First-principles data

pristine NiSi(010) in the Pnma setting with b as the smallest lattice parameter, surface Ni atom (bonded to 5 Si, and to Cl and Ti of the adsorbate; 0.3 Å above the adsorbate-free surface's top heavy atom) beside reacted TiCl4 (split into Cl3Ti (on Ni and Si) and Cl (on Si)), coverage 0.89 per nm² by r2SCAN ΔSCF on r2SCAN+rVV10 geometries (remark: its lab check passed, but had no case like this; the thin slab distorts; the surface is metastable, as it has a lower form; other products may be lower) -> core-level Ni 2p3/2 binding-energy shift (relative to the substrate's own line) -0.97 eV, initial-state part of the Ni 2p3/2 shift (relative to the substrate's own line) -0.79 eV, final-state (screening) part of the Ni 2p3/2 shift (relative to the substrate's own line) -0.18 eV